Simulation summary

r2SCAN+rVV10 gives a neutral H interstitial defect (H<sub>i</sub>) in Cu<sub>2</sub>MnGeS<sub>4</sub> [#31] (32 atoms/cell) a net μ<sub>spin</sub> per cell of 19 μB and a largest on-site spin moment of 4.301 μB.
PBEsol+D3 gives the (10-10) facet of BaTlSb [#186] (12.6 Å slab) an electron affinity (EA) of 2.90 eV.
LDA predicts that a neutral Cs vacancy (V<sub>Cs</sub>) (site 1 of 2) in ordered Cs<sub>0.75</sub>K<sub>0.25</sub>Cl [#65] (32 atoms/cell) (remark: doubtful: the moment doesn't fit the electron count, so bands are partly filled on this k-mesh) has a net μ<sub>spin</sub> per cell of 0.643 μB and a largest on-site spin moment of 0.097 μB.
GGA-PBEsol predicts that the (010) facet of Zr<sub>3</sub>TaN<sub>2</sub> [#63] (11.0 Å slab) has a DOS near E<sub>F</sub> (about ±0.2 eV) of 0.704 states/eV per atom.
GGA-PBEsol gives In<sub>4</sub>AlP<sub>4</sub>Sb [#119] a formation energy of -0.21 eV/atom.
GGA-PBEsol predicts that the (10-11) facet of BaCa<sub>2</sub>P<sub>2</sub> [#164] (3.6 Å slab) has a specific surface energy of 0.54 J/m².
GGA-PBEsol predicts that a (010) film of Au3In2Sn (about 8 Å thick (on the ordered crystal's own axes)) has an electron work function of 4.03 eV.
GGA-PBEsol gives Fe-site Co (Co<sub>Fe</sub>) in FeZnSn<sub>2</sub>O<sub>6</sub> [#146] (1-in-4 replacement) a ΔE<sub>sub</sub> of 0.51 eV.
HSE06 gives the (100) facet of BaCaLa [#129] (7.8 Å slab) a DOS near E<sub>F</sub> (about ±0.2 eV) of 1.240 states/eV per atom.
PET-MAD-S 1.6 (machine-learned potential) predicts that a neutral Nb-on-Te antisite defect (Nb<sub>Te</sub>) (site 2 of 4) in NbW<sub>3</sub>Se<sub>4</sub>Te<sub>4</sub> [#6] (24-atom host supercell, chemical potentials taken from the elemental phases) (remark: doubtful: it includes the strain energy of another functional's geometry) has an E<sub>form</sub> of 2.47 eV.
GGA-PBEsol predicts that a neutral Al-on-Ga antisite defect (Al<sub>Ga</sub>) (site 4 of 4) in InGa<sub>4</sub>Al<sub>3</sub>N<sub>8</sub> [#8] (32-atom host supercell, chemical potentials taken from the elemental phases) has an E<sub>form</sub> of -1.76 eV.
TASK predicts that the (010) surface of Rb2CdO2 [Pbcn] (9.5 Å film) has an E<sub>vac</sub> − E<sub>VBM</sub> of 2.48 eV.
r2SCAN+SOC gives the (110) surface of Sc4RhGa3 [P4/mmm] (4.7 Å film) a DOS near E<sub>F</sub> (about ±0.2 eV) of 0.990 states/eV per atom.
r²SCAN predicts that a neutral Co-on-Ta antisite in TaCo7 [Fm-3m] (32-atom cell) has a DOS near E<sub>F</sub> (about ±0.4 eV) of 0.760 states/eV per atom, a DOS spin polarization near E<sub>F</sub> of -62.56 %, a net μ<sub>spin</sub> per cell of 44.85 μB and a largest on-site spin moment of 2.079 μB.
HSE06 gives the (11-20) facet of SrAu<sub>3</sub> [#166] (11.7 Å slab) (remark: doubtful: it includes the strain energy of another functional's geometry) a specific surface energy of 0.72 J/m².
HSE06 predicts that the (10-10) facet of Ba<sub>2</sub>Sr<sub>7</sub> [#164] (11.6 Å slab) (remark: doubtful: it includes the strain energy of another functional's geometry) has a specific surface energy of 0.38 J/m².